First-principles data

formula, symmetry, theory, result
In2TeSe, I41/amd, r2SCAN+rVV10, Vzz at the In nucleus 5.50 ×10²¹ V/m²; In quadrupolar asymmetry parameter ηQ 0.52; size of the In NMR quadrupolar coupling CQ 103 MHz; highest In NQR frequency 16.7 MHz; Vzz at the Te nucleus -6.65 ×10²¹ V/m²; Te quadrupolar asymmetry parameter ηQ 0.00
Na3CuSb3, C2/m, r2SCAN+rVV10, Vzz at the Cu nucleus 1.32 ×10²¹ V/m²; Cu quadrupolar asymmetry parameter ηQ 0.99; size of the Cu NMR quadrupolar coupling CQ 7.01 MHz; highest Cu NQR frequency 4.04 MHz